formula, system, theory, remark, result
free-standing (-101) slab of monoclinic (P21/c) HfO₂ with 8 cation layers, bare 2×1 slab, r²SCAN+rVV10, not checked against measurements, "mean cation–anion bond length in cation layer 1 (numbered from the surface, average of the two faces) 2.063 Å; mean cation–anion bond length in cation layer 2 (numbered from the surface, average of the two faces) 2.122 Å; mean cation–anion bond length in cation layer 3 (numbered from the surface, average of the two faces) 2.130 Å; mean cation–anion bond length in cation layer 4 (numbered from the surface, average of the two faces) 2.126 Å"
a free-standing (110) film of 8 cation layers cut from polar orthorhombic (Pca21) Hf0.5Zr0.5O2, "polar axis c, Hf and Zr in alternate planes, with 1 × (3 O replaced by 2 N) on each face per 37 Å² cell", r²SCAN+rVV10, not checked against measurements, avg. bond length (cation layer no. 1 from the higher-vacuum-level surface) 2.069 Å; avg. bond length (cation layer no. 2 from the higher-vacuum-level surface) 2.142 Å; avg. bond length (cation layer no. 3 from the higher-vacuum-level surface) 2.150 Å; avg. bond length (cation layer no. 4 from the higher-vacuum-level surface) 2.130 Å; avg. bond length (cation layer no. 5 from the higher-vacuum-level surface) 2.133 Å; avg. bond length (cation layer no. 6 from the higher-vacuum-level surface) 2.152 Å
a free-standing (111) film of 4 cation layers cut from polar orthorhombic (Pca21) ZrO2, "polar axis c, 1×2 cell, with 1 × (O²⁻ added on the positive face and O²⁻ taken off on the negative face) per 92 Å² cell", r²SCAN+rVV10, not checked against measurements, average bond length in cation layer 1 from the positive polar surface 2.109 Å; average bond length in cation layer 2 from the positive polar surface 2.150 Å; average bond length in cation layer 3 from the positive polar surface 2.148 Å; average bond length in cation layer 4 from the positive polar surface 2.113 Å